DFT results

Task: estimate the DFT-LDA result for SnGeO4 [Cmmm].
Answer: cell volume per atom 10.5 A^3/atom

Q: What does DFT (PBE) give for Sc3BN4 [Amm2]?
A: The calculated E_g^dir is 0.586 eV.

Q: What does DFT (PBE) give for a sheet of GeSe?
A: The calculated E_g^dir is 0.918 eV.

Task: estimate the DFT (PBEsol) result for CuLi2NaO2 [I4mm] ((001) biaxial strain, ε = +3%).
Answer: ΔE vs. the undeformed cell 4.672 meV/atom and half-trace of the in-plane stress tensor (compression negative) 2.350 GPa

Q: What does DFT (PBEsol) give for Zn3Ba2As2O2 [I4/mmm] ((100) biaxial strain, ε = -3%)?
A: The cell volume per atom is 18.0 A^3/atom.

Task: estimate the r2SCAN+rVV10 result for Sn2GeSi [P-4m2].
Answer: min. optical phonon freq. at Γ (imag. as negative) 60.88 cm^-1

Q: What does DFT (PBE) give for 2H-copper indium oxide [P63/mmc] ((0001) biaxial strain, ε = +3.6%)?
A: The strain along the (0001) plane normal is -2.185 %.

Q: What does DFT (PBEsol) give for Zn3TeO6 [R3] (-3.6% biaxial strain in the (0001) plane)?
A: The strain along the (0001) plane normal is 3.499 %.

Task: estimate the revPBE result for CdTi2N2 [P4mm].
Answer: electronic DOS in a window of about ±0.2 eV centered on the Fermi energy 0.517 states/eV per atom

Q: What does Stillinger-Weber (force field) give for CdHgSeTe [P3m1]?
A: The single-crystal elastic constant C44 is 18.58 GPa, the ν_H is 0.310, the polycrystalline longitudinal sound velocity is 3.244 km/s, the speed of sound (shear waves, polycrystal) is 1.701 km/s and the Debye temperature from elastic constants is 181.0 K.

Task: estimate the DFT (PBEsol) result for Si4Ge3Sn [Pmm2].
Answer: calculated energy gap 0.00 eV

Task: estimate the DFT (PBEsol) result for GaScCu2O4 [P-3m1] (at a pressure of 3 GPa).
Answer: cell volume per atom 11.6 A^3/atom

Task: estimate the DFT (PBE) result for Ru2GeSi [P21] (-1.5% strain applied along the [010] axis).
Answer: cell length a 4.835 Å, length of lattice vector b 4.744 Å, cell length c 4.851 Å, crystallographic density D_x 9.040 g cm⁻³, mean NN distance 2.423 Å and min. Ru–1NN distance 2.408 Å

Q: What does PET-OMAD-S (machine-learned potential) give for CsPbBr3 (cesium lead bromide) [Amm2]?
A: The formation energy from the elements is -1.41 eV atom⁻¹.

Task: estimate the DFT (PBE) result for a two-dimensional crystal of W2S3Se (biaxial in-plane strain ε = +2%).
Answer: directional harmonic mean hole mass ⟨1/m_h*⟩⁻¹ 1.877 mₑ, ΔE vs. the undeformed cell 11.64 meV/atom and average in-plane stress (tensile positive) 3.085 N/m

Task: estimate the PBE+D3(BJ) result for RbK5I6 [C2/m].
Answer: directional harmonic mean hole mass ⟨1/m_h*⟩⁻¹ 1.003 mₑ